Simulation summary

Calculations on K3BAs2 (C2/c) with WC yield an electron effective mass of 0.48 m_e. With r2SCAN+D3(BJ), we obtain for Lu2In2SeS5 (Cm) an electron effective mass of 0.22 m_e.